DFT results

orthorhombic ZnMgO₂ (Pmmn), +3% biaxial strain parallel to (100) / r2SCAN meta-GGA / lattice constant a: 2.951 Å / lattice constant b: 4.359 Å / lattice constant c: 6.168 Å / density: 5.093 g/cm³ / mean distance to the nearest neighbour: 2.121 Å / shortest distance from Mg to its first shell of neighbours: 2.109 Å